Calculated properties

## a-HfO2 (6.7 OH/nm²), tetrakis(ethylmethylamido)hafnium adsorbed, lateral cell area: 1.19 nm²
transition-state theory on optB88-vdW//r²SCAN+rVV10 results
remark: not checked against measurements; crowded by its periodic images; includes a rearrangement of the surface; one patch of a glass that a learned potential made
activation energy for molecular desorption from the Arrhenius equation at 250 °C: 2.12 eV
common logarithm of k_des in s⁻¹ for the molecularly adsorbed species leaving intact at 150 °C: -2.0
common logarithm of k_des in s⁻¹ for the molecularly adsorbed species leaving intact at 250 °C: 2.9
common logarithm of k_des in s⁻¹ for the molecularly adsorbed species leaving intact at 350 °C: 6.1
common logarithm of k_des in s⁻¹ for the molecularly adsorbed species leaving intact at 450 °C: 8.5